DFT results

trigonal YScInN3 [P-3m1], P-3m1-type order, 0% pairs of dissimilar atoms; PET-OMat-S (machine-learned potential); volume 13.1 Å^3/atom
orthorhombic Mg3PAs [Cmme], under uniaxial strain of +2.4% in the [001] direction; optB88-vdW; volume 23.7 Å^3/atom
cubic TiGe [F-43m]; PET-MAD-S 1.6 (machine-learned potential); volume 24.5 Å^3/atom
monoclinic YLuF6 [P2/m]; SevenNet-l3i5 (machine-learned potential); volume 14.5 Å^3/atom
trigonal Pb5Ge11 [P3m1]; PBEsol; volume 28.0 Å^3/atom
orthorhombic Fe2PtPd3Ni2 [Pmm2], (001) plane strained biaxially by +1.6%; EAM (force field); volume 13.2 Å^3/atom
monoclinic In2Ga2P2SbAs [Pm], Pm-type order, 62% pairs of dissimilar atoms; PET-MAD-S 1.6 (machine-learned potential); volume 25.6 Å^3/atom
CuAu-ordered Ga2AsP [P-4m2], (001) plane strained biaxially by +1%; rSCAN; volume 21.9 Å^3/atom